Simulation summary

With DFT (r2SCAN), we obtain for an O atom (bonded to 1 In and 2 Ga; 2.92 Å from the defect) at an O vacancy holding one H (charge -1; as H on metal; the missing O was bonded to 1 In and 2 Ga; nearest metals In at 1.9 Å, Ga at 2.0 Å, Ga at 2.8 Å, Ga at 3.5 Å and Ga at 3.6 Å) in amorphous In-Ga-O with In:Ga = 1:5 (remark: not checked against measurements; a learned potential made the glass; it may ionize in a larger cell; metals trap two of the electrons, and in HSE06 such forms are almost never as stable as charge +1; without the cell's charged background, about 0.2 eV higher per unit of positive charge; with the core hole its sign may differ) an initial-state oxygen 1s core-electron binding energy minus its mean value in the film without defects of -0.21 eV and an initial-state O 1s core-level shift (CLS) from the same atom's binding energy in the pristine structure of -0.04 eV.